Crystal, Symmetry, Functional, Volume [Å³ per atom]
monoclinic BaMg₅O₆, C2/m, r2SCAN, 11.5
Hf₂TlC MAX phase, -, r2SCAN, 17.8